Computed values

[GGA-PBEsol] MgRhAl in Imm2: theoretical band gap = 0.00 eV
[r²SCAN] Er₂Pt₉Ga₃ in Cmcm, orthorhombic: energy of formation = -0.95 eV/atom
[r²SCAN] La₁₇GdO₂₄Cl₆ in P1, triclinic: shear modulus = 19 GPa, Young's modulus = 52 GPa
[r2SCAN+rVV10] NH₄Mo₃S₆·NH₃ in P1, triclinic: volume = 13.3 Å³/atom
[HSE] LiAlGe2P4 in I-4: theoretical least direct gap = 2.06 eV, theoretical band gap with spin-orbit coupling = 1.98 eV
[r²SCAN] Pa₃Pt in P4₂/mcm, tetragonal, NM calculation: density = 15.87 g/cm³, cohesive energy = 6.39 eV/atom, states at Fermi level = 2.008 per eV per atom
[r²SCAN] MgCd₂MnTe₄ in I4̄, tetragonal: energy of formation = -0.69 eV/atom
[HSE] CaTa₂O₄ in Pbcm, orthorhombic: theoretical band gap = 2.13 eV
[r²SCAN] Sc4S4Br in I4/m: energy of formation = -2.10 eV/atom
[the study of doping limits (r2SCAN, against HSE06's band edges)] Tl₂SrTe₂ in R3̄m, rhombohedral: p-type doping limit above the valence-band top = -0.89 eV, n-type doping limit below the conduction-band bottom = 1.01 eV
[HSE06+D3] RbKLiAlAs₂ in Pbcm, orthorhombic: theoretical least direct gap = 2.63 eV, theoretical band gap with spin-orbit coupling = 2.54 eV, density = 3.58 g/cm³, energy above competing phases = 1 meV/atom
[r2SCAN+rVV10] SrAu₂O₄ in P4₂/mmc, tetragonal: shear modulus = 31 GPa, Young's modulus = 79 GPa
[r²SCAN] Zr₁₅WN₁₆ in Im3̄m, cubic: volume = 11.9 Å³/atom
[r²SCAN] Hf₄AuH₄ in P4̄m2, tetragonal, NM calculation: volume = 12.8 Å³/atom
[r2SCAN+rVV10] Hg(HF)F₂·H₂O in C2/m, monoclinic: theoretical band gap = 3.26 eV
[r²SCAN] RhAg₁₂Au₇Zn₈ in R3m, rhombohedral, (0001) surface, slab: large: adsorption energy of OH by r2SCAN = 0.69 eV, adsorption energy of OOH by r2SCAN = 3.81 eV, adsorption energy of OH less that of OOH by r2SCAN = -3.12 eV
[r2SCAN+rVV10] C₃F₄ in Pbcn, orthorhombic, (001) surface: ionization energy = 7.69 eV
[r2SCAN+rVV10] Na2Sn3GeAs4 in Cm: energy of formation = -0.28 eV/atom
[r²SCAN] Tl₉GaTi₃O₁₂ in Pm, monoclinic, (101) surface: surface energy = 0.14 J/m2
[r²SCAN] Pm₂Ti₂O₇ in Fd3̄m, cubic (remark: 4f moments left out): net moment = 0.00 μB/atom
[r²SCAN] Ta4Co3Au2 in I4/mmm (remark: the magnetic order is undecided): largest atomic moment = 1.68 μB, magnetisation = 0.43 T, size of the spin polarisation at Fermi level = 8 %, lead of parallel spins over the best other order = 1 meV per magnetic atom
[r²SCAN] Sc5Ti4N7 in R-3m: energy of formation = -1.87 eV/atom
[r²SCAN] Ni₂Sb in P4/nmm, tetragonal: volume = 14.4 Å³/atom
[r²SCAN] Fe₉GaGe₂ in P6₃/mmc, hexagonal: volume = 12.2 Å³/atom